Computed values

Calculations on a Cl interstitial defect (Cl_{i}) in W2C (P-31m, No. 162) (under 1 bar each of HCl and H2, if no compound forms) with PBEsol on rescaled r2SCAN geometries (remark: not checked against measurements) yield a log10 of the equilibrium concentration of dissolved Cl in atoms per host atom at 100 °C of -89.2, a log10 of the equilibrium concentration of dissolved Cl in atoms per host atom at 400 °C of -52.1 and a log10 of the equilibrium concentration of dissolved Cl in atoms per host atom at 800 °C of -34.9.
Calculations on an O atom (bonded to 1 In, 1 Ga and 1 Zn at 1.88 to 2.14 Å) in a-InGaZnO (In:Ga:Zn = 1:2:1) (defect-free, quenched sample 6) with r2SCAN with semicore states (remark: such values missed their lab check; a learned potential made the glass) yield a ¹⁷O C_Q of 2.03 MHz.
Calculations on the reaction CF2O* → CFO* + F* on Ir(100) with harmonic transition-state theory on r2SCAN+rVV10//rev-vdW-DF2 (remark: the same calculation in rev-vdW-DF2 missed its lab check on barriers) yield a log10 k_fwd (s⁻¹) at 200 °C of 12.0, a log10 k_fwd (s⁻¹) at 300 °C of 12.0, a log10 k_fwd (s⁻¹) at 400 °C of 12.1, a log10(k_rev/s⁻¹) at 300 °C, per site at unit coverages of 2.9 and a log10 γ at 300 °C, γ = reaction probability per gas-surface collision of 0.0.
With r2SCAN+rVV10, we obtain for the reaction Si-CH3 + H2S → Si-SH + CH4 of one molecule with one Si-CH3 bond in hydrogenated amorphous silicon carbide (SiC:H) with 42% H (modelled as Si40C44H60) (at one 1.88 Å bond picked as typical, with the attacked Si bonded to 4 C, and the leaving C to 3 H and 1 Si at angles of 106°, 108° and 120° to the bond) (remark: this method missed its lab check on reaction energies; the glass is a bond-switching model) an E_products − E_reactants (free molecule and empty glass as reactants, byproduct removed to the gas phase) of -0.86 eV.
With DFT (r2SCAN), we obtain for a Ga atom (bonded to 5 O; 2.55 Å from the defect) at an O vacancy holding one H (charge +1; as H on metal; the missing O was bonded to 1 In, 1 Ga and 1 Zn; nearest metals Zn at 1.8 Å, In at 2.0 Å, Ga at 2.5 Å, Ga at 3.3 Å and In at 3.7 Å) in InGaZnO4 (amorphous, quench rate = 3 K/ps) (remark: such values missed their lab check; a learned potential made the glass) a quadrupole interaction constant C_Q of the ⁷¹Ga nucleus of 21.5 MHz and an EFG tensor asymmetry of 0.75.
With r2SCAN on HSE06 geometries, we obtain for a H–Ta defect pair (H_{i}–Ta_{Zr}) in monoclinic ZrO2 (P21/c, No. 14) (charge -1, spin 1/2, about C1 symmetry, nucleus: O with 2 Zr at 2.02 to 2.11 Å, 1 Ta at 2.09 Å and 1 H at 2.15 Å, 2.09 Å from the atom with the most spin) (remark: in a test radical the isotropic part was over 25% off the all-electron value) a ¹⁷O A_iso of -0.68 MHz and an anisotropic ¹⁷O hyperfine coupling constant b (A∥ = a + 2b) of -2.66 MHz.
With RPBE on r2SCAN+rVV10 geometries, we obtain for one V atom on suspended single-layer 1H-MoSe2 containing one Mo vacancy (remark: not checked against measurements; a trap on the path costs more to leave; leaving the opening costs more) a penetration barrier through the sheet from the landing site of 0.02 eV.
With hybrid DFT (HSE06), we obtain for a vacancy–B defect pair (v_{C}–B_{C}) in β-SiC (3C polytype, charge 0, spin 1/2, about Cs symmetry, nucleus: C with 4 Si at 1.86 to 1.89 Å, 3.72 Å from the atom with the most spin, mean of 2 alike) an isotropic ¹³C hyperfine coupling constant of 15.4 MHz, a dipolar ¹³C hyperfine coupling constant T (A∥ = a_iso + 2T) of 2.79 MHz, a spin density integrated over the atom's Voronoi cell of 0.028 electrons, a spin-up minus spin-down s occupation in the atom's PAW sphere of 0.003 electrons and a site-projected net spin of p character (PAW sphere) of 0.013 electrons.
With ωB97M-V with measured sublimation enthalpies, we obtain for the reaction Co(EtCp)2(g) + 5 CH3CH2OH(g) → Co(s) + 5 CH3CHO(g) + 7 C2H4(g) (remark: this method missed its lab check) a ΔH_rxn(298 K) of 5.23 eV.
Calculations on sphalerite-structure ZnS:Mg (8.33 at.% of cations) (stress-free, one quasi-random Zn44Mg4S48 cell) with r2SCAN+rVV10 yield an effective number of nearest neighbors of Zn of 4.0, an average bond length l_av of Zn of 2.328 Å, an effective number of nearest neighbors of Mg of 4.0, an average bond length l_av of Mg of 2.415 Å, an effective number of nearest neighbors of S of 4.0 and an average bond length l_av of S of 2.334 Å.
With DD-PBE0 on r2SCAN geometries, we obtain for an added Ir atom in a-Si:H (H content 10 at.%) (mean over cells' lowest sites) (remark: not checked against measurements; a learned potential made the glass; an electronic state is unsure) a (0/+) charge transition level above the VBM of 0.51 eV and a (-/0) charge transition level above the VBM of 0.78 eV.
With DFT (r2SCAN), we obtain for an O atom (bonded to 4 Zn; 3.49 Å from the defect) at interstitial H (charge -1; as a hydroxyl; nearest metals Zn at 2.4 Å, Zn at 2.6 Å, Zn at 2.7 Å, Zn at 2.9 Å and Zn at 3.0 Å) in amorphous indium zinc oxide with an atomic In:Zn ratio of 1:5 (remark: such values missed their lab check; a learned potential made the glass; it may ionize in a larger cell; metals trap two of the electrons, and in HSE06 such forms are almost never as stable as charge +1) a ¹⁷O C_Q of -1.23 MHz and an EFG tensor asymmetry of 0.57.
Calculations on a Sn–C defect pair (Sn_{Hf}–C_{O}) in m-HfO2 (charge +1, spin 1/2, on the O site with 3 Hf at a mean 2.08 Å, about C1 symmetry, nucleus: C with 1 O at 1.41 Å, 1 Sn at 2.14 Å and 2 Hf at 2.31 to 2.33 Å, part of the defect and with the most spin) with hybrid DFT (HSE06) (remark: this charge is never the stable one) yield a ¹³C hyperfine A-tensor eigenvalue closest to zero of 28.1 MHz, a principal ¹³C hyperfine coupling constant of intermediate magnitude of 36.5 MHz, a largest-magnitude principal value of the ¹³C hyperfine tensor of 224 MHz and a core spin-polarisation contribution to the ¹³C Fermi contact term of -73.2 MHz.
With RPBE at r2SCAN's lattice, we obtain for a H–vacancy defect pair (H_{i}–v_{Ga}) in GaAs (charge -2, C3v symmetry, local vibrational mode: the highest of 2, mainly a stretch of As-H) a harmonic mode frequency ω (64-site supercell, Brillouin zone sampled at one point) of 2071 cm^-1.
Calculations on the band of the torsion of OH bonded to Si (mixed with the rock of CH2 bonded to C and N; the higher in wavenumber of 2 such; one mode per cell) at the reacting site after the step O-H* + SiMe3(NC4H8) → O-SiMe2(NC4H8)* + CH4 on amorphous SiO2 with a surface OH density of 4.1 nm⁻² (1.5 nm² cell) with r2SCAN+rVV10 (remark: not checked against measurements; one small patch, and a learned potential made the glass; the product may have lower forms) yield an integrated IR absorption intensity per cell, polarised along the surface normal of 15 km/mol.
Calculations on [Hf(C4H5NO4)(OH)2(H2O)3](aq) (dodecahedral, singlet, ligand bound by 1 amine N and 2 carboxyl O; ligand, in any protonation state: iminodiacetate) with ωB97M-V/SMD//B3LYP-D4 with 12 explicit outer waters yield a total IAO charge on the outer water molecules of -0.04 e.
Calculations on polar o-ZrO2 with 6.25% of the cations replaced by Pr and 1.56% of the O sites left vacant as compensation (stress-free, one quasi-random Zr30Pr2O63 cell, uniform polarization reversal with the polar and spacer layers swapping roles) with r2SCAN+rVV10 (remark: 4f levels left out) yield a V‡ per cation site of 34.54 Å3 and a theoretical E_g (at the transition state) of 3.94 eV.
Calculations on a surface N atom (bonded to H and 3 Ti, and to Ga of the adsorbate; 0.2 Å above the adsorbate-free surface's top heavy atom) beside the adsorbed product of the step N-H* + GaMe3 → N-GaMe2* + CH4 on fully NH-covered TiN(111), with NH on the N sites that continue the bulk lattice (coverage 1.08 per nm²) with RPBE ΔSCF on r2SCAN+rVV10 geometries (remark: its lab check passed, but had no case like this; an idealized termination; the product may have lower forms) yield a N 1s core-level binding energy (CLBE, Fermi-level reference, aligned to one measured peak) of 397.05 eV and an E_B(N 1s) − E_B(substrate N 1s) of -0.17 eV.
With HISS, we obtain for F_O in amorphous Ga-Zn oxide (Ga:Zn = 5:1) (at an O site originally bonded to Ga at 1.82 Å, Ga at 1.84 Å, Ga at 1.95 Å, Fermi level at the conduction band minimum, against ½F2 and ½O2) (remark: a learned potential made the glass; not checked against measurements; one site in one model; may include the glass's own relaxation; includes a lasting rearrangement of the glass) a formation energy at charge +1 of 0.18 eV.
With TASK on r2SCAN+rVV10 geometries, we obtain for a shorted capacitor of wurtzite Al0.67Sc0.33N (0001) between Ti-ended TiN(111) electrodes (8 cation planes thick, ordered alloy with zigzag chains of the rarer cation, rock-salt TiN strained to fit the film, abrupt single-domain model, with 1 N removed and 1 O added for each outermost cation at its top interface, polarized toward the top interface) (remark: not checked against measurements; the electrode is strained by up to 5.6%; a band edge is near the Fermi level in r2SCAN+rVV10, so carriers may spill into the film) an out-of-plane electric field E_z inside the film (negative if antiparallel to P) of -2.6 MV/cm.
With r2SCAN ΔSCF on r2SCAN+rVV10 geometries, we obtain for an O atom (in a molecule with no bond to the surface; bonded to H and C; donating an H bond to O) of intact adsorbed 2,2,6,6-tetramethyl-3,5-heptanedione (enol) on β-Si3N4(0001) with 6.0 NH2 and 6.0 NH per nm² (coverage 0.67 per nm²) (remark: its lab check passed, but had no case like this) a binding energy E_b of the oxygen 1s level with respect to the vacuum level of the surface without adsorbates (calibrated to one measured line) of 537.64 eV.
Calculations on Mg on Al's site next to a vacancy of Al in wurtzite AlN (P63mc) (net spin 3 μB at charge -1 and 2 μB at charge -2) with HISS (remark: the spin is unsure; the pair isn't bound at some charges; the carrier changes its orbital on the way; such barriers missed their lab check, and real ones can be far lower) yield a Marcus barrier for hole capture in charge state -2 of 1.14 eV.
Calculations on a Ti–Al defect pair (Ti_{Hf}–Al_{Zr}) in ZrHfO4 (Pc, No. 7) (polar orthorhombic phase, Hf and Zr in alternate (001) planes, charge 0, spin 1/2, about C1 symmetry, nucleus: Ti with 7 O at 1.89 to 2.60 Å, part of the defect, 3.21 Å from the atom with the most spin) with DD-PBE0 on HSE06 geometries (remark: not checked against measurements; a lower, rearranged state exists) yield a quadrupole coupling constant eQV_zz/h for titanium-47 of 41.9 MHz.
Calculations on the aqueous cleavage of the Si-N bond of Si(NH2)F2-N(SiH3)2 (a cluster model of silicon nitride) by H2F3⁻ (3 further explicit waters, etchant at 1 mol/L, associative path) with ωB97M-V/SMD//B3LYP-D4 (remark: this method missed its lab check) yield an electronic energy ΔE of the prereaction complex referenced to the free reactants of -28.8 kJ mol⁻¹, a TS1 electronic energy relative to infinitely separated reactants (Si-F bond forming, H transferring) of -27.4 kJ mol⁻¹, an electronic energy ΔE of the first intermediate (an adduct) with the separated reactants as zero of -79.8 kJ mol⁻¹, an electronic energy of the transition state involving 2 hydrogen transfers (TS2) referenced to the infinitely separated reactants of -78.2 kJ mol⁻¹, an electronic energy of the addition intermediate Int2 relative to the separated-reactant asymptote of -118.2 kJ mol⁻¹ and a relative electronic energy of TS3 (Si-F bond formation with one H transfer) vs. separated reactants of -100.4 kJ mol⁻¹.